Task: estimate the LDA result for trigonal BiSbTe₂ in P3m1, #156 (+2.4% [1-100] uniaxial strain).
Answer: volume per atom 33.0 A^3/atom

Task: estimate the AM05 result for trigonal Lu₂YSc₃O₉ in P3m1, #156 ((0001) biaxial strain, ε = +1.5%).
Answer: hole conductivity effective mass (directional harmonic mean) 0.926 m0

Q: What does GGA-PBE give for BaAl2 in P4/nmm?
A: The volume per atom is 29.8 A^3/atom.

Task: estimate the PET-MAD-S 1.6 (machine-learned potential) result for trigonal MoSi₃C₄ in P3m1, #156.
Answer: formation energy per atom -0.05 eV/atom